Calculated properties

Task: estimate the PBEsol result for the (110) CsCl-type PdIn surface.
Answer: surface energy 0.95 J/m2

Task: estimate the r2SCAN result for Mg5ZnSn6Sb12 (P1).
Answer: bulk modulus 42 GPa

Q: What does r2SCAN give for GaSiCN (R3m) (temperature: 300)?
A: The lattice thermal conductivity along c at 300 K by the Boltzmann equation in r2SCAN is 130.16 W/(m K).

Q: What does r2SCAN give for Nd2Zn6SnGe2 (Amm2)?
A: The mean linear thermal expansion at 300 K in the full quasi-harmonic approximation by r2SCAN is 21.5 10⁻⁶/K, the share of the positive part of the expansion at 300 K that modes with a negative Grüneisen parameter cancel, by r2SCAN is 0.00 % and the product of Young's modulus and the square of r2SCAN's mean linear expansion at 300 K is 43.5 J/(m³ K²).